Simulation summary

A complex of the hydrogen interstitial and an yttrium-on-lanthanum substitution in hexagonal lanthanum(III) oxide [P-3m1, trigonal] (charge state -1, Cs symmetry) was studied in r²SCAN, where its mean H–O distance over 6 neighbors of the defect H atom in a 70-site cell with one k-point equals 2.571 Å and its net integrated spin magnetization equals 0 Bohr magnetons.